Simulation summary

At the vdW-DF-cx level, AgNiPdSn in #38 shows a volume of 15.8 Å³/atom.
At the GGA-PBE level, Li5Rh6Ni2C4 in Cmmm shows a largest spin moment on one atom of 0.000 μB.
According to r²SCAN, ordered Sn<sub>0.5</sub>Ge<sub>0.5</sub> in #186 has a volume of 28.7 Å³/atom.
At the AM05 level, defect chalcopyrite HgAl<sub>2</sub>S<sub>4</sub> (remark: doubtful: it includes the strain energy of another functional's geometry) shows a formation energy of -0.76 eV/atom.
At the GGA-PBE level, Zr<sub>2</sub>Mn<sub>12</sub>As<sub>7</sub> in #174 shows a net magnetic moment of 1.29 μB/atom.
According to GGA-PBE, Al$_{2}$LuO$_{6}$Y in R32, #155 (P = 3 GPa) has a volume of 10.1 Å³/atom.
At the MACE-MPA-0 (machine-learned potential) level, Sr2TiSnO6 in P4mm (+2.25% biaxial strain in the (001) plane, other dimensions held) shows an energy relative to the unstrained cell of 13.79 meV/atom and a mean in-plane stress, positive in tension of 6.979 GPa.
At the SevenNet-0 (machine-learned potential) level, LiTi<sub>3</sub>O<sub>4</sub> in #65 (P = 15 GPa) (remark: doubtful: it relaxed to a cell whose proportions differ from the given one's by over 8%) shows a volume of 8.4 Å³/atom.